First-principles data

PdCs$_{2}$S$_{2}$ (No. 71) | DD-r2SCANH with spin-orbit coupling | excess of the smallest direct bandgap over the fundamental bandgap at the DD-r2SCANH level 0.44 eV